r2SCAN+rVV10 gives a face-centered cubic platinum(111)/anosovite-type tantalum(V) nitride (001) stack, lattice match 2 (remark: this method failed a lab check: work of separation) an interfacial work of separation of 2.11 J/m2.
r2SCAN+rVV10 predicts that R-3m BaNiF6(11-20) on P-3m1 CaZn2P2(0001) has an interfacial work of separation of 0.870 J/m2, a shortest interatomic distance across the interface of 2.01 Å and an interface dipole barrier of 2.24 eV.
r2SCAN+rVV10 gives P63/mmc InGaO3(11-20) on Pm-3m SrTiO3(110) an interfacial work of separation of 1.50 J/m2, a shortest interatomic distance across the interface of 1.90 Å and an interface dipole barrier of -0.639 eV.
r2SCAN+rVV10 predicts that a bixbyite lutetium oxide (110)/cubic calcium sulfide (100) stack has an interfacial work of separation of 0.873 J/m2, a shortest interatomic distance across the interface of 2.33 Å and an interface dipole barrier of -0.548 eV.